- In₂ZnHf₆ (P-62m): r2SCAN states at the Fermi level 0.74 per eV per atom
- InPt₂Ca₈ (C2/m): r2SCAN states at the Fermi level 0.61 per eV per atom